Q: What does LDA (VWN) give for AlGa2InAs2P2 in P2, #3 (remark: doubtful: it includes the strain energy of another functional's geometry)?
A: The energy of mixing ΔE_mix (reference states: InGa2AlP4 and InGa2AlAs4, both in space group P-42m) is 6.453 meV per atom.